Simulation summary

compound & space group & case & theory & total magnetic moment per atom [μ_B/atom] \\
\hline
MgSrCaFeO6 & F-43m & - & DFT-r2SCAN & 0.4 \\
La$_{2}$NiSnO$_{6}$ & P4/mmm & at 6 GPa & HSEsol & 0.2 \\